Simulation summary

γ-Mg2GeO4(110) covered by orthorhombic perovskite BaTiO3(010) | r²SCAN+rVV10 | work of separation W_sep: 3.05 J/m^2 | minimum distance across the interface d_min: 1.77 angstrom | interfacial dipole energy: -1.40 eV
P-4m2 InGaAs2(112) [zincblende (110)] on P-4m2 AlGaAs2(112) [zincblende (110)], fit 2 | r²SCAN+rVV10 (remark: not checked against measurements) | valence band step from AlGaAs2 to InGaAs2: 0.36 eV | conduction band step from AlGaAs2 to InGaAs2: -0.78 eV
SrTiO3/Sr0.5Pb0.5Hf0.75Ti0.25O3 on KTaO3(001) | a dielectric-dependent hybrid+SOC (remark: this method failed a lab check: barrier for electrons) | conduction band step from SrTiO3 to Sr0.5Pb0.5Hf0.75Ti0.25O3: 0.868 eV
orthorhombic Zn2SnO4(010) [spinel (110)] covered by tetragonal TiAlN2(001) [rock salt (100)] | r²SCAN+rVV10 | minimum distance across the interface d_min: 1.75 angstrom | interfacial dipole energy: -2.33 eV
cubic CaO(100) covered by cubic CdSe(110) | r²SCAN+rVV10 | work of separation W_sep: 0.42 J/m^2 | minimum distance across the interface d_min: 2.28 angstrom | interfacial dipole energy: 1.57 eV
2D heterostructure MoSe2/PbFI | r²SCAN+rVV10 with HSE06 band edges | conduction band step from PbFI to MoSe2: 0.407 eV
Imm2 Cu2GeTe3(010) on P-4m2 AlInAs2(100) [zincblende (110)] | r²SCAN+rVV10 (remark: this method failed a lab check: work of separation) | work of separation W_sep: 1.24 J/m^2
AlN/Al0.125Ga0.875N on Al0.0625Ga0.9375N(0001) | HSE06+SOC | conduction band step from AlN to Al0.125Ga0.875N: -1.218 eV | calculated band gap of AlN: 5.115 eV | calculated band gap of Al0.125Ga0.875N: 3.478 eV
tetragonal InGaP2(100) [zincblende (110)] covered by B3 BeTe(110), coincidence cell 3 | r²SCAN+rVV10 | ideal work of separation: 0.63 J/m^2 | closest atomic contact across the interface: 2.14 angstrom | dipole at the interface: -0.33 eV
rhombohedral NaLuS2(0001) covered by rhombohedral MgCN2(01-12) | r²SCAN+rVV10 | work of separation W_sep: 0.33 J/m^2 | minimum distance across the interface d_min: 2.35 angstrom | interfacial dipole energy: 0.70 eV
rhombohedral GeSb2Te4(0001) on B1 MgO(100) | r²SCAN+rVV10 with HSE06 band edges | valence band step from MgO to GeSb2Te4: 1.77 eV
a-SrZrO3/GaN heterojunction | r²SCAN with hybrid band edges (remark: a learned potential made the glass) | VBO (hole barrier): 0.844 eV